Calculated properties

Formula; Space group; Case; Method; Remark; Result
IrAuS4; P2/m, no. 10; +2.25% biaxial strain in the (001) plane, other dimensions held; HSE06; -; "theoretical minimum direct energy gap 1.639 eV; hole effective mass (harmonic mean over directions) 0.730 m0; strain energy per atom 12.60 meV/atom; mean in-plane stress (negative in compression) 4.531 GPa"
Sc4In3N7; I4/mmm, no. 139; I4/mmm order with 57% unlike pairs; HSE06; -; "theoretical minimum direct energy gap 1.696 eV; relative energy vs. I4mm ordering 14.21 meV/atom"
C8H7ClO2Ru; P-1, no. 2; -; HSE06+D3(BJ); -; theoretical minimum direct energy gap 4.025 eV
CaAu2GeS2Se2; P21212, no. 18; -; HSE06; -; theoretical minimum direct energy gap 2.046 eV
C12H4P2Se2; P-1, no. 2; at 4 GPa; rVV10; -; theoretical minimum direct energy gap 0.184 eV
ordered Mg0.25Cd0.5Zn0.25O; Pmm2, no. 25; -; rev-vdW-DF2; doubtful: the gap is so narrow that the bands may be crossed or inverted; theoretical minimum direct energy gap 0.492 eV
Ac2SeTeBr2; P-3m1, no. 164; -; PBEsol; -; theoretical minimum direct energy gap 0.392 eV
SrBr2; P63/mmc; -; SCAN; -; theoretical minimum direct energy gap 3.384 eV